(0001)-oriented beta-Si3N4 surface, t_film = 4.4 Å
functional: revPBE
remark: doubtful: it includes the strain energy of another functional's geometry
surface energy: 2.61 J/m2
lab value: Si3N4 (phase not stated): mean surface energy 1.8 J/m² (clean powder surface)

AlN [Fm-3m], (110) surface, 10.0 Å film
functional: PET-MAD-S 1.6 (machine-learned potential)
surface energy: 3.44 J/m2

(11-20)-oriented GaInTe2 surface [R-3m, #166], t_film = 6.4 Å
functional: PBEsol
surface energy: 0.42 J/m2

CuPt-ordered Ga2PAs [R3m], (11-20) surface, 9.7 Å film
functional: PBE
remark: doubtful: it includes the strain energy of another functional's geometry
surface energy: 0.62 J/m2

wurtzite InN [P63mc], (11-20) surface, 3.5 Å film
functional: PET-OMat-S (machine-learned potential)
surface energy: 1.06 J/m2

(110)-oriented Ge2N2O surface [Imm2, #44], t_film = 11.8 Å
functional: PBE
surface energy: 1.49 J/m2

(11-20)-oriented WC-type NbN surface, t_film = 5.9 Å
functional: PBEsol
surface energy: 3.17 J/m2

(100)-oriented rutile-type SiO2 surface, t_film = 8.5 Å
functional: PET-MAD-S 1.6 (machine-learned potential)
surface energy: 1.28 J/m2
lab value: SiO2 (amorphous): mean surface energy 0.259 J/m² (296 K, surface in air, HF solution calorimetry)